Calculated properties

[LDA on r2SCAN+rVV10 geometries] unsupported 6-cation-layer Hf₀.₅Zr₀.₅O₂ (001) slab cleaved from the monoclinic P21/c phase, layer-ordered Hf/Zr, (2×1) surface cell, no adsorbates, 2 Dy on Hf sites with 1 O vacancy per 53 Å² cell, dopants in the first cation layer on the face with the lower pre-doping vacuum level (remark: the same calculation in r2SCAN+rVV10 missed its lab check): segregation energy from the film's middle (negative if favorable) = -0.944 eV per Dy